AgTa3 (space group Pm-3m) by EAM (force field) (remark: without LO-TO splitting) -> top optical phonon 169 cm⁻¹
ordered InP0.5As0.5 (space group P3m1) by DFT-HSE06 -> calculated smallest direct gap 0.596 eV